Computed values

We ran r2SCAN meta-GGA on ErNi6Pt24Pb (P4/mmm) (remark: 4f moments left out; the magnetic order is undecided) and found that its maximum local moment m_max is 1.23 μ_B, its magnetic polarization J is 0.27 T, its spin polarization ratio at the Fermi energy (absolute value) is 4 % and its energy by which FM order is favored over the best competing order is 3 meV per magnetic atom. When Ni5OF8 (P-1, triclinic) is calculated with r2SCAN+U, the mean atomic volume is 11.1 Å^3/atom. When BaMg3Ga2Ge2O10ClF (P2_1, monoclinic) is calculated with r2SCAN meta-GGA, the calculated band-gap energy is 4.47 eV. We ran r2SCAN meta-GGA on a dilute Cu impurity in Ta5Si3B (P6_3/mcm, hexagonal) and found that its Cu solution enthalpy is 0.60 eV, its enthalpy of solution of Cu at saturation is 0.79 eV, its change in crystal volume on incorporating a single copper impurity is -4.0 Å³ and its enthalpy of solution at saturation relative to that from the pure element is 0.19 eV.